Simulation summary

Cd3In (space group Immm) by GGA-PBEsol => near-Fermi-level density of states (DOS, window half-width ≈ 0.2 eV) 0.310 states/eV per atom, average Fermi velocity 12.60 10⁵ m/s
Hf2RuNi (space group P4/mmm, tetragonal) by GGA-PBEsol => near-Fermi-level density of states (DOS, window half-width ≈ 0.2 eV) 0.698 states/eV per atom, average Fermi velocity 4.092 10⁵ m/s, G_VRH 68.60 GPa, modulus of elasticity (Hill average) 182.7 GPa, elastic tensor component C11 302.1 GPa, elastic tensor component C12 121.7 GPa
PtGe4 (space group P4/nbm, tetragonal) by AM05 => near-Fermi-level density of states (DOS, window half-width ≈ 0.2 eV) 0.396 states/eV per atom
Sc2VN3 (space group P-3m1, trigonal), (10-10) slab, 13.3 Å thick by r²SCAN+D3(BJ) => near-Fermi-level density of states (DOS, window half-width ≈ 0.2 eV) 0.368 states/eV per atom